Experimentally, undoped Al0.25Ga0.25In0.5P (alloy, F-43m) has a band gap of 2.25 eV (disordered alloy, at direct-indirect crossover composition).
Q: What does GGA-PBEsol give for V_In[0] (site 2 of 4) in monoclinic indium gallium aluminum phosphide (In2GaAlP4) (Pm) (calculated in a cell of 32 atoms)?
A: The calculated max. energy gap near EF is 0.964 eV and the calculated gap between the highest occupied and lowest unoccupied levels is 0.000 eV.

Q: What does HSE06 give for the (10-10) surface plane of hexagonal scandium copper germanide (ScCuGe) (P-62m) (22.3 Å thin film)?
A: The D(E) averaged from about 0.2 eV below to about 0.2 eV above EF is 0.113 states/eV per atom.

Task: estimate the AM05 result for P_i[0] in triclinic Cu2 Mg1 O8 P2 (P1) (26 atoms per supercell, pure elements as reference) (remark: doubtful: it includes the strain energy of another functional's geometry).
Answer: E_f 1.37 eV

Q: What does r²SCAN give for the (100) surface of Hf4Ru3Ir (I4/mmm) (6.8 Å film)?
A: The electron work function is 4.43 eV.

Q: What does MACE-MPA-0 (machine-learned potential) give for a (10-10)-oriented rhombohedral intermetallic Sc4Pd2CuIn surface (R-3m) (5.4 Å thin film)?
A: The γ_surf is 1.15 J m⁻².

Q: What does r²SCAN give for monoclinic lutetium gallium carbide (LuGaC) (P21/m)?
A: The cell parameter along the b axis is 4.888 angstrom and the density ρ is 9.465 g/cm^3.

Q: What does r²SCAN+D3(BJ)-ATM give for In substituting for Mo (next to 3 S and 3 Se) in Mo2V2S5Se3 (P1) (1 in 4)?
A: The spin polarisation in the vicinity of the Fermi level is -5.04 % and the largest atomic spin magnetic moment is 0.950 Bohr magnetons.

Task: estimate the GGA-PBEsol result for Si_Pd (site 1 of 2) in D022 NbPd3 (with 6.67% silicon).
Answer: D(E) averaged from about 0.4 eV below to about 0.4 eV above EF 0.554 states/eV per atom

Task: estimate the GGA-PBEsol result for a (110)-oriented tetragonal intermetallic Ni2AuCu surface (P4mm) (3.8 Å thin film).
Answer: electron work function 5.16 eV

Task: estimate the GGA-PBEsol result for the (110) surface plane of orthorhombic copper germanium selenide (Cu2GeSe3) (Cmc21) (11.7 Å thin film).
Answer: γ_surf 0.34 J m⁻²

Q: What does MS-PBEl give for cubic Ge1 Pd1 Te1 (P213)?
A: The D(E) averaged from about 0.4 eV below to about 0.4 eV above EF is 0.317 states/eV per atom.

Task: estimate the GGA-PBEsol result for C_i[0] in hexagonal hafnium indium antimonide (Hf10In3Sb3) (P-62m) (32 atoms per supercell, pure elements as reference).
Answer: E_f -2.66 eV

Q: What does HSE06 give for a (100)-oriented monoclinic intermetallic Ti3Pd7 surface (C2/m) (20.6 Å thin film)?
A: The electron work function is 3.48 eV.

Q: What does HSE06 give for the (110) surface plane of monoclinic gold tin antimonide (AuSn4Sb) (C2/c) (11.4 Å thin film)?
A: The calculated band gap Eg is 0.00 eV.

Q: What does WC give for Sn2Ge2RuP4 (P1) (remark: doubtful: it includes the strain energy of another functional's geometry)?
A: The formation energy is -0.19 eV atom⁻¹.

Q: What does r²SCAN give for La5Pt2Sn (Fmmm)?
A: The unit-cell parameter a is 11.70 angstrom, the cell parameter along the b axis is 11.70 angstrom and the lattice parameter c is 13.95 angstrom.